Calculated properties

Formula & System & Method & Remark & Electron affinity [eV] \\
\hline
GeSe$_{2}$ & ultrathin sheet, two monolayers stacked with a 180° twist, selenium above deeper-lying selenium & r²SCAN+D3(BJ) & - & 5.77 \\
MoSTe & ultrathin sheet, parallel bilayer, S-on-Mo stacking & hybrid DFT (HSE06) & doubtful & 3.20 \\
BiSbSeTe$_{2}$ & ultrathin sheet, two monolayers stacked with a 180° twist, tellurium above antimony & r²SCAN+rVV10 & doubtful & 4.36 \\
Bi$_{2}$SeTe$_{2}$ & ultrathin sheet, parallel bilayer, Te-on-Bi stacking & DFT (r2SCAN) & - & 4.42 \\
MoSSe & ultrathin sheet, bilayer, 180° twist, S above a hollow site & PBE+D3(BJ) & doubtful & 3.58 \\
MoTe$_{2}$ & ultrathin sheet & rev-vdW-DF2 & - & 4.00 \\
SnS$_{2}$ & ultrathin sheet, parallel bilayer, S-on-S stacking & DFT-LDA & - & 5.48 \\
In2SeS & sheet, two layers, turned 180°, Se over S & HSE06@PBE & doubtful & 4.61 \\
ZrS$_{2}$ & ultrathin sheet, parallel bilayer, S-on-S stacking & optB88-vdW & - & 5.75 \\
BN & ultrathin sheet, parallel bilayer, N-on-B stacking & r²SCAN+rVV10 & doubtful & 0.90 \\
SnBiSbTe$_{4}$ & ultrathin sheet & rVV10 & doubtful & 4.55 \\
WSSe & ultrathin sheet, two monolayers stacked with a 180° twist, selenium above sulfur & r²SCAN+rVV10 & doubtful & 4.75 \\
BiSbSe3 & sheet, two layers, parallel, Se over a deeper Se & PBE+D3(BJ) & doubtful & 5.05 \\
BiSbTe$_{3}$ & ultrathin sheet & PBE+D3(BJ) & doubtful & 4.26 \\
InSbSe2Te & sheet, two layers, turned 180°, Te over Se & RPBE+D3 & doubtful & 5.47 \\
MnBi$_{2}$Te$_{4}$ & ultrathin sheet, bilayer, parallel stacking, Te above subsurface Te & r²SCAN+rVV10 & - & 3.97 \\